Computed values

Compound; System; Method; Result
Ge-substituted Pca2₁ ZrO₂, 6.25% of cation sites; clamped to the polar phase's (001) plane at -3% biaxial strain, in its own lowest orientation, one quasi-random Zr30Ge2O64 cell; r2SCAN+rVV10; "effective coordination of Ge atoms 5.7; average bond distance of Ge to its bonded neighbors 1.918 Å; effective coordination of Zr atoms 6.5; average bond distance of Zr to its bonded neighbors 2.130 Å; effective coordination of O atoms 3.2; average bond distance of O to its bonded neighbors 2.110 Å"
Ge-doped monoclinic Hf₀.₅Zr₀.₅O₂ (P21/c) with 6.25% of cation sites substituted; clamped to the polar phase's (001) plane at +1% biaxial strain, in its own lowest orientation, one quasi-random Hf15Zr15Ge2O64 cell; r2SCAN+rVV10; "effective coordination of Ge atoms 5.6; average bond distance of Ge to its bonded neighbors 1.921 Å; effective coordination of Hf atoms 6.6; average bond distance of Hf to its bonded neighbors 2.116 Å; effective coordination of Zr atoms 6.5; average bond distance of Zr to its bonded neighbors 2.124 Å"